DFT results

[DFT-PBEsol] YRhIn2 [Cmcm], +1.6% biaxial strain in the (100) plane: near-Fermi-level density of states (DOS, window half-width ≈ 0.2 eV) = 0.591 states/eV per atom, strain-induced change in total energy = 2.695 meV per atom, average in-plane stress (σ_xx + σ_yy)/2 (tensile > 0) = 1.042 GPa
[OFR2] W8Pd [I4/mmm]: near-Fermi-level density of states (DOS, window half-width ≈ 0.2 eV) = 0.823 states/eV per atom
[DFT-r2SCAN] cubic perovskite SrFeO3 [Pm-3m], +1.5% biaxial strain in the (110) plane: near-Fermi-level density of states (DOS, window half-width ≈ 0.2 eV) = 0.150 states/eV per atom, spin polarization around the Fermi energy = 28.20 %, highest spin moment of any atom = 3.336 μ_B, strain-induced change in total energy = 5.107 meV per atom, average in-plane stress (σ_xx + σ_yy)/2 (tensile > 0) = 4.828 GPa; vs expt.: unstrained SrFeO3 (cubic perovskite, Pm-3m): ordered moment 2.7 μB (for Fe, spiral order, near-stoichiometric oxygen)
[optB88-vdW] Mo-Ru compound MoRu5 [P-62m]: near-Fermi-level density of states (DOS, window half-width ≈ 0.2 eV) = 0.824 states/eV per atom
[r2SCAN+rVV10] VTaCSe2 [P3m1]: near-Fermi-level density of states (DOS, window half-width ≈ 0.2 eV) = 0.221 states/eV per atom
[DFT-r2SCAN] strontium ruthenium iridium selenide (SrRuIrSe6) [P312]: near-Fermi-level density of states (DOS, window half-width ≈ 0.2 eV) = 0.546 states/eV per atom
[SOGGA] Mo-Ru-Rh-Pt compound MoRuRhPt [Pmmm]: near-Fermi-level density of states (DOS, window half-width ≈ 0.2 eV) = 0.927 states/eV per atom, Fermi velocity averaged over the Fermi surface = 4.034 10⁵ m/s
[DFT-r2SCAN] YGaH6 [R-3m], on the lattice of YRhH6: near-Fermi-level density of states (DOS, window half-width ≈ 0.2 eV) = 0.066 states/eV per atom